{"compound": "Ca12Bi7InGe12O48", "space_group": "R-3", "method": "r2SCANh", "calculated Eg^dir [eV]": 4.02, "bandgap calculated with spin–orbit coupling (SOC) [eV]": 3.54, "crystallographic density Dx [g cm⁻³]": 5.72, "energy above the convex hull of competing phases [meV atom⁻¹]": 37}